Calculated properties

Compound & Case & Method & Remark & Result \\
\hline
excess fluorine atom in a-Ru80P20 & average over structural realizations & r²SCAN & not checked against measurements; a most stable site has a host atom moved to another place, and a lower one may have been missed; leaves out a cell with no converged saddle; a learned potential made the glass & zero-point energy correction to the activation energy for diffusion 0.00 eV \\
Si0.5Ge0.5(100)-(2×1), with one H on each dimer atom & etch step (*Ge)(*Si)GeF2 + HF(g) + H2O(g) → (*Ge)GeF3 + *SiH + H2O(g) (HF breaking the Ge-Si back bond, with H2O as the proton's relay; once the site has reacted with 1 HF), at the Ge that starts bonded to F at 1.75, F at 1.77, Si at 2.39 and Ge at 2.43 Å, whose 2.39 Å bond breaks, 1.22 nm² cell & HSE06-D3(BJ)//r2SCAN+rVV10 with a ωB97M-V cluster correction & r2SCAN+rVV10 missed its lab check on barriers; a lower path may exist; one random arrangement of the alloy & reaction barrier measured from the adsorbed initial state 2.23 eV; barrier height relative to the separated reactants 1.31 eV; reverse barrier from the adsorbed products 1.79 eV \\
monoclinic zirconia & iridium-for-zirconium substitution, net magnetization 3 μB (q = +2), 2 μB (q = +1) & r²SCAN & the spin is unsure; the host also self-traps holes; such energies were too low in their lab check & vertical photoionization energy for hole emission from charge state +2 1.38 eV \\
corundum (alumina) & tungsten-for-aluminum substitution, net magnetization 0 μB (q = -3), 1 μB (q = -4) & DD-r2SCAN & one charge is never the lowest (negative U); an unsure charge correction; a lower state was found & E(-3/-4) - E_VBM 8.45 eV; E_CBM - E(-3/-4) 1.70 eV \\
N vacancy near the interface of SiO2 on Si3N4 (model 2) & 3-coordinated site (all Si) in amorphous Si3N4, 2.2 Å away from interface 2 & HSE & one site in one model; this method missed its lab check & isotropic hyperfine coupling constant A_iso of the 29Si nucleus with the most spin density, charge state -2 -15.2 MHz \\
reaction Rh(EtCp)(chd)* → Rh(cyclo[C(CHCH3)CHCHCHCH])(chd)* + H* on Rh(111) precovered with 5.7 NH per nm² & 1.57 nm² cell, chd: 1,3-cyclohexadiene & RPBE//rev-vdW-DF2 & the barrier may be too high, as the path starts above the reactants' lowest state; any barrier to entering the layer is left out & energy of the activated complex relative to the reactant in the gas phase 2.61 eV \\
aqueous species Zn(H2PO4)3(H2O)3⁻ & octahedral, singlet, ligand bound by 2 phosphoryl O and 1 phosphoryl OH, protonated at coordinated phosphoryl O and phosphoryl O ×5; ligand, in any protonation state: phosphate & B3LYP-D4/C-PCM with no outer waters & - & harmonic frequency of the highest-energy normal mode 3822 1/cm \\
a-In-Zn-O (cation ratio In:Zn = 1:1) & O atom (bonded to 4 Zn; 2.85 Å from the defect) at interstitial H (charge -1; as H on metal; nearest metals Zn at 1.6 Å, Zn at 1.7 Å, In at 3.3 Å, Zn at 3.5 Å and In at 3.6 Å) & r²SCAN & not checked against measurements; a learned potential made the glass; usually not the lowest form at this charge; without the cell's charged background, about 0.2 eV higher per unit of positive charge; with the core hole its sign may differ & ΔE_B(O 1s, initial state) with respect to the pristine-film O average -0.42 eV; initial-state chemical shift of the O 1s XPS binding energy from the same atom's defect-free value -0.41 eV \\
amorphous-phase Y2Si2O7 & one He atom & r2SCAN+rVV10 & not checked against measurements; a learned potential made the glass & solution energy E_sol at the lowest-energy site (gas-phase reference, negative = bound, median over 5 simulation cells) 0.04 eV; ZPE-corrected solution energy at the most stable site (relative to the free gas, negative if bound, median of 5 cells) 0.08 eV \\
hydroxylated (-111) surface of monoclinic HfO2 (2.3 terminal OH/nm², 2.3 bridging OH/nm², 2.3 H2O/nm²) & Ga atom (in C2H6Ga; bonded to 2 C, and to 2 O of the surface) of the adsorbed product of the step O-H* + GaMe3 → O-GaMe2* + CH4, 0.76 nm⁻² coverage & HSE06 ΔSCF on r2SCAN+rVV10 geometries & its lab check passed, but had no case like this; its calibration, in a metal, may not carry over; the product may have lower forms & Ga 2p3/2 binding energy (referenced to the vacuum level of the adsorbate-free surface, calibrated to one measured line) 1121.89 eV \\
gaseous MoCl5(NMe3) & name: pentachloro(trimethylamine)molybdenum & binary-encounter-Bethe (BEB) theory on G0W0 levels//ωB97X-D3(BJ) & not checked against measurements & k_ion (Maxwellian electrons, k_BT = 2 eV) 7.9e-16 m³/s; k_ion (Maxwellian electrons, k_BT = 3 eV) 6.9e-15 m³/s; k_ion (Maxwellian electrons, k_BT = 5 eV) 4.7e-14 m³/s; k_ion (Maxwellian electrons, k_BT = 10 eV) 2.5e-13 m³/s \\
CCHCH2O* + O* -> CCHCHO* + OH* on Pt (111) & - & harmonic transition-state theory on RPBE//rev-vdW-DF2 & - & log10 of the forward rate constant in s⁻¹ at 200 °C, per site at unit coverages 1.9; log10 of the forward rate constant in s⁻¹ at 300 °C, per site at unit coverages 3.9; log10 of the forward rate constant in s⁻¹ at 400 °C, per site at unit coverages 5.3; 300 °C reverse rate constant per site at unit coverages, log10(k/s⁻¹) -2.3 \\